We ran PBEsol+DMFT at 600 K, paramagnetic on T′-phase La2CuO4 (double counting: following, kelvin: 600) and found that its long-time local moment from DMFT is 0.2 μB and its largest instantaneous local magnetic moment along one axis from DMFT is 0.73 μB.